Calculated properties

N vacancy with added H near the interface of Si₃N₄ on the polar faces of Al₀.₂₅Ga₀.₇₅N, 1.2 Å into the a-Si₃N₄ layer from interface 1 with the (0001) metal face of Al₀.₂₅Ga₀.₇₅N | HSE (remark: one site in one model; a metastable level; the glass itself may hold the carrier; the passivant doesn't stay bonded at the defect; its depth differs with its charge; this method missed its lab check) | trap energy ET − EV for the +4/+3 transition, with respect to the Al₀.₂₅Ga₀.₇₅N valence band: 0.85 eV
nitrogen vacancy near the interface of (0001)-oriented Al₀.₂₅Ga₀.₇₅N with Al₂O₃, depth 1.5 Å in the Al₀.₂₅Ga₀.₇₅N, Ga-polar (0001) face against Al₂O₃, interface 1 | r²SCAN (remark: one site in one model; the defect moves or rebonds away from this site; a lower state of another sort isn't counted; the same calculation in HSE06 missed its lab check) | trap energy ET − EV for the +3/+1 transition, with respect to the Al₀.₂₅Ga₀.₇₅N valence band: 1.02 eV
O_i at the SiO₂/Al₀.₂₅Ga₀.₇₅N interface for both polarities of Al₀.₂₅Ga₀.₇₅N, 0.4 Å into the amorphous SiO2 from interface 2, the N face, (000-1), of Al0.25Ga0.75N against SiO2, bonded to 1 N + 1 Si at charge +1, bonded to 1 Al + 1 Ga + 1 Si at charge -2 | HISS (remark: one site in one model; a metastable level in HSE06; the same calculation in HSE06 missed its lab check) | trap energy ET − EV for the 0/-1 transition, with respect to the Al₀.₂₅Ga₀.₇₅N valence band: 4.10 eV